Simulation summary

AM05 run on La3Ga4Cl in I4/mcm, In at the Ga position, site fraction 1/16 finished: average DOS within approximately ±0.4 eV of the Fermi level = 0.418 states/eV per atom
r2SCAN+rVV10 run on Fe7Ir in P4/mmm, Ag at the Ir position, site fraction 1/4 finished: average DOS within approximately ±0.4 eV of the Fermi level = 0.629 states/eV per atom, spin polarisation of the electronic states near the Fermi level = -47.81 %, net spin magnetisation per cell = 78.58 μB, largest local magnetic moment (spin contribution) = 2.926 μB
HISS run on Ba8IrO2 in P-1 finished: average DOS within approximately ±0.4 eV of the Fermi level = 0.716 states/eV per atom
HSE run on IrAl3 in P63/mmc, Pd at the Ir position, x_Pd = 5.56% finished: average DOS within approximately ±0.4 eV of the Fermi level = 0.177 states/eV per atom
r²SCAN run on MgRuIn2 in Cmcm finished: average DOS within approximately ±0.4 eV of the Fermi level = 0.383 states/eV per atom
DFT-LDA run on pentaniobium trisilicide (Nb5Si3) in Fmmm, Y at the Nb position (site 3 of 3), site fraction 1/20 finished: average DOS within approximately ±0.4 eV of the Fermi level = 0.417 states/eV per atom
DFT-LDA run on ordered In0.25Al0.75BAs2 in Cm, Sb at the As position (site 6 of 8), site fraction 1/24 finished: average DOS within approximately ±0.4 eV of the Fermi level = 0.093 states/eV per atom
AM05 run on AgCu2I4 in I-4 finished: average DOS within approximately ±0.4 eV of the Fermi level = 0.773 states/eV per atom